Calculated properties

crystal, symmetry, method, remark, formation enthalpy [eV/atom]
V6WO12, R-3, r²SCAN, -, -2.54
InGa2P3, C2/m, r²SCAN, -, -0.31
Ag2Hg2P2Se5S3, "P1, #1", rMS-RPBEl, doubtful: it includes the strain energy of another functional's geometry, -0.08
PbCd2SeTe2, Cm, MACE-MPA-0 (machine-learned potential), -, -0.43